Formula & Case & Method & Remark & Desorption reaction energy [eV] \\
\hline
otherwise clean AlAs(001)-c(4×4)β & reaction C2H5* → C2H5(g) (desorption of a radical) at a surface As atom, a neighbouring As bears nothing, the dimer is the middle one of its block, 1.28 nm² cell & rev-vdW-DF2//r²SCAN+rVV10 & not checked against measurements & 1.36 \\
otherwise clean InAs(110) surface & reaction CH3* → CH3(g) (desorption of a radical) at a surface In atom, next to an unterminated As atom, 1.57 nm² supercell & RPBE//r²SCAN+rVV10 & not checked against measurements & 0.78 \\